DFT results

crystal & space group & system & method & result \\
\hline
CrPd$_{3}$Cu$_{3}$ & - & (0001)-oriented film, around 11 Å in thickness, indices relative to the ordered structure's axes, outermost Cr exchanged for Mn & r2SCAN meta-GGA & work function 4.8 eV \\
trirutile NiTa$_{2}$O$_{6}$ & - & Ag substituting for Ni (Ag$_\text{Ni}$), 1 in every 4 substituted & r2SCAN meta-GGA & lattice constant a 4.750 Å; lattice constant c 9.198 Å; mean distance from the doped site to its 6 nearest neighbours 2.235 Å; change in volume per atom 2.231 % \\
Y$_{3}$CBi (100) & P4/mbm & 10.3 Å thick film & r2SCAN meta-GGA & mean distance to the nearest neighbour 2.556 Å; distance between the film's outermost nuclei 9.800 Å; shortest distance between two atoms 2.244 Å \\
BaMgAu (10$\bar{1}$0) & P$\bar{6}$2m & 21.0 Å thick film & MACE-MPA-0 (machine-learned potential) & surface energy 0.4 J/m² \\